fluorinated C-type Y2O3(111) with 3.1 bridging F per nm², recoil ejection of O from the surface, outward normal impulse on the oxygen atom, bound to the surface via 3 yttrium neighbors and recessed 0.55 Å from the highest atom, 1.94 nm² simulation cell at 0 K; DFT-r2SCAN (remark: on a coarse k-mesh that may miss the band edges); computed band gap of the slab (before the kick) 4.38 eV